Crystal; Space group; Case; experiment; Functional; Result
Mg3In2S6; C2/m; (131) surface; -; r2SCAN meta-GGA; E_vac − E_VBM 6.08 eV
Al2Ge2O7; C2/c; -; -; Boltzmann equation in r2SCAN; "Wigner coherence term as a fraction of the total lattice thermal conductivity at 300 K (r2SCAN, Boltzmann transport) 4.56 %; anisotropy factor κ_lat(max)/κ_lat(min) at T = 300 K from the BTE with the r2SCAN meta-GGA 1.05; lattice thermal conductivity along the least conductive direction at 300 K (BTE, r2SCAN) 11.95 W m-1 K-1; ⟨Γ/ω⟩ (phonon BTE, r2SCAN, 300 K) 1.25 %; directionally averaged lattice contribution to the thermal conductivity at 300 K (DFT, r2SCAN) 12.2 W m-1 K-1"
ZrTi2C; Cmmm; (130) surface; -; r2SCAN meta-GGA; electron work function 4.19 eV
magnesium aluminate spinel; Fd-3m; temperature: 300; thermal conductivity 15 W/(m K) (ceramic); HSE06 hybrid DFT; lattice thermal conductivity along the c axis at 300 K (BTE, HSE06) 36.10 W m-1 K-1
S10SbTa2; P2_12_12; -; -; r2SCAN+D4; formation energy -0.54 eV per atom
Li2PdGe; F-43m; -; -; r2SCAN meta-GGA; formation energy -0.55 eV per atom
FeGaTa4; P4/mcc; -; -; r2SCAN meta-GGA; net magnetization 0.00 μB per atom
SmTmO3; Pnma; -; -; PBE0; static εr 40.3
CsPd2Sb; P6_3/mmc; -; -; r2SCAN+rVV10; "density 6.71 g cm⁻³; E_hull (compound itself excluded from the hull) 66 meV atom⁻¹; E_coh 3.54 eV per atom; DOS at EF 0.71 per eV per atom"
CuInSSe; I2_12_12_1; -; -; Boltzmann equation in r2SCAN; "Wigner coherence term as a fraction of the total lattice thermal conductivity at 300 K (r2SCAN, Boltzmann transport) 1.70 %; anisotropy factor κ_lat(max)/κ_lat(min) at T = 300 K from the BTE with the r2SCAN meta-GGA 1.05; lattice thermal conductivity along the least conductive direction at 300 K (BTE, r2SCAN) 6.08 W m-1 K-1; ⟨Γ/ω⟩ (phonon BTE, r2SCAN, 300 K) 2.84 %; κl,avg (300 K, phonon BTE, r2SCAN) 6.26 W m-1 K-1"
AsRh2Sn; P-6m2; -; -; r2SCAN meta-GGA; "degree of current spin polarization (negative when minority-spin dominated) 0.00 %; minimum plasma energy ħω_p over all directions 4.29 eV; largest principal value of the plasma frequency tensor 7.04 eV; ρλ figure of merit 9.7 10⁻¹⁶ Ω m²; resistivity × electron MFP, best axis 7.7 10⁻¹⁶ Ω m²; resistivity–mean free path product along the least favorable axis 19.8 10⁻¹⁶ Ω m²"
NOSn2Sr6; Fm-3m; -; -; r2SCAN meta-GGA; formation energy -1.26 eV per atom